- Pt2Al [Pmma]: r²SCAN imaginary part of the interband dielectric function at 0.5 eV 38, imaginary part of the interband dielectric function at 0.75 eV 30, imaginary part of the interband dielectric function at 1 eV 35, imaginary part of the interband dielectric function at 1.25 eV 41, imaginary part of the interband dielectric function at 1.5 eV 41, imaginary part of the interband dielectric function at 2 eV 35
- NiPtCuGa [Pmmm]: r²SCAN imaginary part of the interband dielectric function at 3 eV 12, imaginary part of the interband dielectric function at 5 eV 6.8
- Ni5Zn4In [P4/mmm]: r²SCAN imaginary part of the interband dielectric function at 0.5 eV 41, imaginary part of the interband dielectric function at 0.75 eV 28, imaginary part of the interband dielectric function at 1 eV 23, imaginary part of the interband dielectric function at 1.25 eV 20, imaginary part of the interband dielectric function at 1.5 eV 15, imaginary part of the interband dielectric function at 2 eV 11
- BaCuZn4 [C2/m]: r²SCAN imaginary part of the interband dielectric function at 3 eV 9.4, imaginary part of the interband dielectric function at 5 eV 4.3
- SrIn4Sn [P6/mmm]: r²SCAN imaginary part of the interband dielectric function at 3 eV 7.9, imaginary part of the interband dielectric function at 5 eV 2.8
- Y2PtSi3 [Imm2]: r²SCAN imaginary part of the interband dielectric function at 3 eV 13, imaginary part of the interband dielectric function at 5 eV 9.5
- Ba3La3YTe8 [R-3m]: r2SCAN+rVV10 imaginary part of the interband dielectric function at 0.5 eV 3.2, imaginary part of the interband dielectric function at 0.75 eV 1.9, imaginary part of the interband dielectric function at 1 eV 0.74, imaginary part of the interband dielectric function at 1.25 eV 0.62, imaginary part of the interband dielectric function at 1.5 eV 1.4, imaginary part of the interband dielectric function at 2 eV 0.63
- YRhIr2B2 [Cmmm]: r²SCAN imaginary part of the interband dielectric function at 0.5 eV 52, imaginary part of the interband dielectric function at 0.75 eV 39, imaginary part of the interband dielectric function at 1 eV 21, imaginary part of the interband dielectric function at 1.25 eV 19, imaginary part of the interband dielectric function at 1.5 eV 20, imaginary part of the interband dielectric function at 2 eV 20